Simulation summary

Task: estimate the RPBE on r2SCAN geometries result for Co_i migration in Ta (tantalum) [#136] (remark: the same calculation in r2SCAN missed its lab check).
Answer: highest saddle-point energy relative to the substitutional solute 2.62 eV

Task: estimate the PBEsol on r2SCAN geometries result for Cu_i migration in Ti (titanium) [#194] (remark: the same calculation in r2SCAN missed its lab check).
Answer: highest saddle-point energy relative to the substitutional solute 2.04 eV